* B<sub>2</sub>Pd<sub>13</sub>(103) surface (space group P-1), B2Pd13 termination above B2Pd13: r²SCAN outer atoms move out from slab middle (B) 0.04 Å